First-principles data

Crystal & Symmetry & System & Method & Result \\
\hline
AgAl7 & R-3m & - & PET-OMat-S (machine-learned potential) & lowest optical phonon frequency at Γ (imaginary shown as negative) 45.60 cm⁻¹ \\
AlRuAuNi & Pmmm, #47 & at 9 GPa & DFT (PBEsol) & cell parameter a 3.951 Å; b 3.188 Å; cell length c 4.092 Å; theoretical density 12.36 g/cm^3; mean nearest-neighbour distance 2.538 Å; mean distance d_avg of the 12 nearest atoms from the Ni site 2.659 Å \\